- tetragonal AlAgZr<sub>2</sub> in No. 123: LDA volume per atom 18.3 Å3/atom
- cubic RhPSe in No. 198: HSE06 volume per atom 16.2 Å3/atom
- ScInZr2O4 in Cmmm: HSE06 volume per atom 13.1 Å3/atom
- HgPb2Sn2Te5 in Imm2: SevenNet-l3i5 (machine-learned potential) volume per atom 33.2 Å3/atom